compound, space group, case, theory, lowest optical phonon at the zone centre (negative if imaginary) [cm⁻¹]
Ag1 Cs1 Mg1 Se2, "P-4m2, no. 115", -, PET-OMat-S+D3(BJ) (machine-learned potential), -60.76
Pb3 Sn1, "P-4m2, no. 115", -, PET-MAD-S 1.6 (machine-learned potential), 13.58
Ga1 In3 P4, "R3m, no. 160", -, r2SCAN meta-GGA, 46.89
WMoS4, -, "sheet, +6% uniaxial strain in its plane, at right angles to a shortest lattice vector, other dimensions held", DFT (PBEsol), 130.3
1T-PtS2, -, at the lattice parameters of PtSe2, PBE+D3(BJ), 251.5
GeZrSi2O8, I-4, -, MACE-MPA-0 (machine-learned potential), -51.64
Pt4 Sc1 Zr1, "F-43m, no. 216", -, PET-OMat-S (machine-learned potential), -59.66
Co4 Nb1 Ta1, "P-6m2, no. 187", -, PET-OMat-S (machine-learned potential), 41.80